hybrid DFT (HSE06) gives Cd2CrAl3O8 (R-3m) a calculated band gap of 4.14 eV.

HSE06+D3 predicts that C₁₃H₆Cl₂N₃O₂ (No. 14) has a calculated band gap of 1.18 eV.

hybrid DFT (HSE06) gives V₃MgO₈ (No. 12) a calculated band gap of 2.37 eV.

WC gives Nb4W5Co (P4/mmm) a calculated band gap of 0.00 eV.

hybrid DFT (HSE06) predicts that Sn₂GeTe₆ (No. 148) has a calculated band gap of 0.00 eV.

hybrid DFT (HSE06) gives C2H4N2NiSe4 (P21/c) (on the lattice of C2H4N2NiS4) a calculated band gap of 2.52 eV.

GW (G0W0@PBE) predicts that C₇H₃F₂N (No. 11) (at p = 3 GPa) has a calculated band gap of 5.37 eV.

DFT-PBEsol gives In₂Co (No. 225) a calculated band gap of 0.00 eV.

WC gives Mn₈MoW₃ (No. 156) a calculated band gap of 0.00 eV.

DFT (LDA) gives PdSrBr₆ (No. 148) (uniaxial ε_[11̄00] = +2%, ε⊥ = 0) a calculated band gap of 0.61 eV.

DFT-PBEsol gives Pd₃RuGe₄ (No. 6) (+3% (001) biaxial strain, out-of-plane dimension fixed) a calculated band gap of 0.00 eV.

optB86b-vdW gives URuGa5 (P4/mmm) (remark: not the ground state) a calculated band gap of 0.00 eV.

r²SCAN+D3(BJ) predicts that Mo₃WS₆Se₂ (No. 44) (at p = 0.5 GPa) has a calculated band gap of 0.80 eV.

hybrid DFT (HSE06) gives CsMnBr3 (P63/mmc) (+1% biaxial strain in the (0001) plane) (remark: not the ground state) a calculated band gap of 3.56 eV.

HISS predicts that SnCu₂Hf₂SiAs₂ (No. 115) has a calculated band gap of 0.00 eV.

HSE06+D3 predicts that HgGaCl4 (P-1) (+1.2% uniaxial strain along [100]) has a calculated band gap of 3.96 eV.

LMBJ predicts that 4H-GeC has a calculated band gap of 2.91 eV.

DSH gives CdLiLaAs₂ (No. 156) (+1.5% equibiaxial strain in (0001)) a calculated band gap of 1.30 eV.

hybrid DFT (HSE06) predicts that CaLa2Zn6 (P6/mmm) has a calculated band gap of 0.00 eV.

hybrid DFT (HSE06) predicts that PbSnZnTe3 (I4mm) has a calculated band gap of 0.00 eV.

DD-r²SCANH gives Zr₄N₂O₅ (No. 108) (+1% equibiaxial strain in (110)) a calculated band gap of 3.94 eV.

PBE0 gives YbTlSe₂ (No. 194) (cell parameters taken from CsYbSe₂) (remark: 4f levels left out) a calculated band gap of 2.19 eV.

DFT (r2SCAN) gives orthorhombic BeSiN₂ (uniaxially strained by -2.4% along [010]) a calculated band gap of 5.62 eV.

PBEsol+D3(BJ) gives ZnHg₂Sb₂ (No. 156) (-1% equibiaxial strain in (0001)) a calculated band gap of 0.00 eV.

DFT (r2SCAN) predicts that Hf4CrAlN2 (P-6m2) (remark: doubtful) has a calculated band gap of 0.00 eV.

DFT (LDA) predicts that MoV₂O₈ (No. 12) (at p = 4 GPa) has a calculated band gap of 0.00 eV.

rev-vdW-DF2 gives C5H13N3O3 (P-1) (+1% biaxial strain in the (001) plane) a calculated band gap of 3.72 eV.

DFT-PBEsol gives Ga₆InP₃As₄ (No. 160) (+1% equibiaxial strain in (0001)) a calculated band gap of 0.53 eV.

SCAN+rVV10 predicts that Co3Pd2Fe3 (P3m1) (on the lattice of Co3Pd2Ge3) has a calculated band gap of 0.00 eV.

AM05 predicts that VBaAs₂O₈ (No. 12) has a calculated band gap of 0.00 eV.

hybrid DFT (HSE06) gives PdCaPO₆ (No. 149) (-2.4% equibiaxial strain in (0001)) a calculated band gap of 0.00 eV.

AM05 gives Sn2Te (P63/mmc) a calculated band gap of 0.00 eV.